Computed values

compound & case & theory & remark & result \\
\hline
polar o-phase (Pca21) ZrO2 (001) film with 6 layers of metal ions and vacuum on both sides & 1×2 slab, polar direction c, coverage of 2 OH⁻ (positive face) and 2 H⁺ (negative face) per 53 Å² cell, 1 substitutional Hf per cell on the Zr sublattice in the positive face's first cation plane & r2SCAN on r2SCAN+rVV10 geometries & not checked against measurements; sensitive to the arrangement of H & doping-induced change in the vacuum level difference (positive polar surface minus negative polar surface) 0.06 eV \\
t-HfO2 (101) slab in vacuum (P42/nmc, 6 cation layers) & indexed on a 3.6 × 3.6 × 5.2 Å cell, with 2 H2O taken up on each face, doped with 2 Gd for Hf and 1 O vacancy per 45 Å² cell, dopants in the outermost cation layer at the face with the lower vacuum level before doping & r2SCAN+rVV10 & not checked against measurements; includes the doped film's leaving its phase; sensitive to the arrangement of H & vacuum-level step of the doped film minus that of the undoped film (each as the originally higher-level face minus the other) 3.19 eV \\
a free-standing (0001) film of 7 cation layers cut from wurtzite (P63mc) AlN & 2×2 cell, with 3 × (OH⁻ added on the positive face and H⁺ added on the negative face), doped with 1 Lu for Al per 33 Å² cell, dopants in the middle layers & r2SCAN on r2SCAN+rVV10 geometries & not checked against measurements; sensitive to the arrangement of H; its sign can depend on which middle layer the dopants took & doping-induced change in the vacuum level difference (positive polar surface minus negative polar surface) -0.15 eV \\
M-phase (P21/c) Hf0.5Zr0.5O2 (-111) film with 6 layers of metal ions and vacuum on both sides & Hf and Zr in alternate planes, with 2 H2O taken up on each face, doped with 2 La for Hf and 1 O vacancy per 44 Å² cell, dopants in the outermost cation layer at the face with the higher vacuum level before doping & r2SCAN+rVV10 & not checked against measurements; includes a lasting rearrangement of the host; sensitive to the arrangement of H & vacuum-level step of the doped film minus that of the undoped film (each as the originally higher-level face minus the other) -0.36 eV \\
polar o-phase (Pca21) HfO2 (010) film with 6 layers of metal ions and vacuum on both sides & 2×1 surface supercell, polar axis c, bare, 1 Si on the Hf sublattice per 53 Å² cell, dopants in the middle layers & r2SCAN on r2SCAN+rVV10 geometries & not checked against measurements; its sign can depend on which middle layer the dopants took & vacuum-level step of the doped film minus that of the undoped film (each as the originally higher-level face minus the other) 0.06 eV \\
a free-standing (001) film of 6 cation layers cut from polar orthorhombic (Pca21) ZrO2 & polar axis c, 1×2 cell, with 2 × (OH⁻ added on the positive face and H⁺ added on the negative face), doped with 2 Ga for Zr and 1 O vacancy per 53 Å² cell, dopants in the outermost cation layer at the polarization's positive face & PBEsol on r2SCAN+rVV10 geometries & not checked against measurements; includes a lasting rearrangement of the host; sensitive to the arrangement of H & doping-induced change in the vacuum level difference (positive polar surface minus negative polar surface) -0.27 eV \\
a free-standing (001) film of 6 cation layers cut from polar orthorhombic (Pca21) ZrO2 & polar axis c, 1×2 cell, with 2 × (OH⁻ added on the positive face and H⁺ added on the negative face), doped with 2 Gd for Zr and 1 O vacancy per 53 Å² cell, dopants in the middle layers & r2SCAN on r2SCAN+rVV10 geometries & not checked against measurements; the doped film is only metastable; includes a rearrangement of a face; sensitive to the arrangement of H; its sign can depend on which middle layer the dopants took & doping-induced change in the vacuum level difference (positive polar surface minus negative polar surface) -1.40 eV \\
polar o-phase (Pca21) Hf0.5Zr0.5O2 (001) film with 6 layers of metal ions and vacuum on both sides & polar along c, Hf and Zr alternating plane by plane, 1×2 supercell, 2 OH⁻ added to the positive end and 2 H⁺ added to the negative end of the polarization, 1 Ca replacing Hf and 1 missing O per 53 Å² cell, dopants placed in the middle layers & r2SCAN+rVV10 & not checked against measurements; includes a rearrangement of a face; sensitive to the arrangement of H; its sign can depend on which middle layer the dopants took & doping-induced change in the vacuum level difference (positive polar surface minus negative polar surface) -0.40 eV \\
a free-standing (111) film of 6 cation layers cut from polar orthorhombic (Pca21) ZrO2 & polar axis c, with 1 × (OH⁻ added on the positive face and H⁺ added on the negative face), doped with 2 La for Zr and 1 O vacancy per 46 Å² cell, dopants in the outermost cation layer at the polarization's negative face & r2SCAN+rVV10 & not checked against measurements; includes a lasting rearrangement of the host; sensitive to the arrangement of H & doping-induced change in the vacuum level difference (positive polar surface minus negative polar surface) 0.59 eV \\
a free-standing (010) film of 6 cation layers cut from polar orthorhombic (Pca21) HfO2 & polar axis c, 2×1 cell, bare, doped with 2 N for O and 1 O vacancy per 53 Å² cell, dopants in the middle layers & PBEsol on r2SCAN+rVV10 geometries & not checked against measurements; the doped film is only metastable; includes a rearrangement of a face; its sign can depend on which middle layer the dopants took & vacuum-level step of the doped film minus that of the undoped film (each as the originally higher-level face minus the other) -0.01 eV \\
t-ZrO2 (101) slab in vacuum (P42/nmc, 6 cation layers) & indexed on a 3.6 × 3.6 × 5.2 Å cell, with 2 H2O taken up on each face, doped with 2 Al for Zr and 1 O vacancy per 45 Å² cell, dopants in the outermost cation layer & LDA on r2SCAN+rVV10 geometries & not checked against measurements; includes a lasting rearrangement of the host; sensitive to the arrangement of H & change in the vacuum level difference across the slab relative to the undoped slab (surface closer to the dopants minus surface farther away) 0.27 eV \\
a free-standing (001) film of 6 cation layers cut from polar orthorhombic (Pca21) Hf0.5Zr0.5O2 & polar axis c, Hf and Zr in alternate planes, 1×2 cell, with 2 × (OH⁻ added on the positive face and H⁺ added on the negative face), doped with 2 Dy for Hf and 1 O vacancy per 53 Å² cell, dopants in the middle layers & PBEsol on r2SCAN+rVV10 geometries & not checked against measurements; includes the doped film's leaving its phase; includes a move of the O vacancy to the surface; sensitive to the arrangement of H; its sign can depend on which middle layer the dopants took & doping-induced change in the vacuum level difference (positive polar surface minus negative polar surface) -2.71 eV \\